Q: What does DFT (r2SCAN) give for Ag₃AuCd₂O₈ in #2 (-2.4% (010) biaxial strain)?
A: The lattice constant a is 5.758 Å, the lattice constant b is 5.975 Å, the lattice constant c is 6.354 Å, the density is 8.473 g/cm³, the mean distance to the nearest neighbour is 2.046 Å and the shortest distance from Ag to its first shell of neighbours is 1.991 Å.